formula	symmetry	system	theory	remark	surface energy [J/m2]
KNaCdSnS4	I-4	(100) surface, 17.4 Å film	sX-LDA	doubtful: it includes the strain energy of another functional's geometry	0.4
triclinic LiC2HO2 (010) surface	P-1, No. 2	14.1 Å slab	DFT (r2SCAN)	-	0.3
TiVN	P4/nmm	(100) surface, 4.5 Å film	SevenNet-l3i5 (machine-learned potential)	-	2.6
tetragonal In2AlTe4 (101) surface	I-42m, No. 121	17.0 Å slab	DFT-LDA	doubtful: it includes the strain energy of another functional's geometry	0.4
monoclinic Ag4Cu3 (001) surface	C2/m, No. 12	22.6 Å slab	hybrid DFT (HSE06)	doubtful: it includes the strain energy of another functional's geometry	0.9
tetragonal SrPbSe2 (110) surface	P4/mmm, No. 123	12.3 Å slab	DFT-LDA	doubtful: it includes the strain energy of another functional's geometry	0.3
tetragonal BaAu2AgGa (100) surface	I-4m2, No. 119	8.9 Å slab	DFT (PBEsol)	-	0.8
orthorhombic SrZnGa2 (001) surface	Cmcm, No. 63	13.4 Å slab	rev-vdW-DF2	doubtful: it includes the strain energy of another functional's geometry	0.6
Ta3O7F	Cmmm	(010) surface, 5.3 Å film	DFT (PBEsol)	-	1.5
D019 MoCo3 (0001) surface	-	4.0 Å slab	WC	doubtful: it includes the strain energy of another functional's geometry	3.1
tetragonal ordered PbS0.5Se0.5 (110) surface	I41/amd, No. 141	6.4 Å slab	PET-MAD-S 1.6 (machine-learned potential)	-	0.6
FeCo3Ge	Cmcm	(001) surface, 4.0 Å film	DFT (PBEsol)	-	2.1
tetragonal Sr2MnO3F (100) surface	P4/nmm, No. 129	9.5 Å slab	DFT (PBEsol)	not the ground state	0.8
orthorhombic Hf2NiC (001) surface	Cmcm, No. 63	10.1 Å slab	hybrid DFT (HSE06)	doubtful: it includes the strain energy of another functional's geometry	2.6
tetragonal ZrNi2Si2 (100) surface	I4/mmm, No. 139	9.3 Å slab	DFT (r2SCAN)	-	2.4
orthorhombic Ni4Al (001) surface	Imma, No. 74	5.9 Å slab	PBEsol+SOC	doubtful: it includes the strain energy of another functional's geometry	2.4
hexagonal Sc2AuAl3 (10-10) surface	P63/mmc, No. 194	13.9 Å slab	PET-OMAD-S (machine-learned potential)	-	1.4
hexagonal TiPd2In (10-10) surface	P63/mmc, No. 194	3.8 Å slab	hybrid DFT (HSE06)	doubtful: it includes the strain energy of another functional's geometry	1.8
tetragonal Nb2WSi2 (100) surface	P4/mbm, No. 127	9.8 Å slab	r2SCAN+SOC	-	2.5
orthorhombic Cr4Ni (001) surface	Fmmm, No. 69	9.9 Å slab	DFT (PBEsol)	-	3.6
monoclinic Pd5S2 (001) surface	C2/c, No. 15	13.4 Å slab	DFT (r2SCAN)	-	0.8
hexagonal NbPtGe (11-20) surface	P-6m2, No. 187	10.8 Å slab	DFT (r2SCAN)	-	1.6
trigonal TiNb3C2As2 (11-20) surface	P3m1, No. 156	6.5 Å slab	DFT (r2SCAN)	-	2.3
triclinic NaIBr3 (001) surface	P-1, No. 2	16.1 Å slab	PET-OMat-S (machine-learned potential)	-	0.0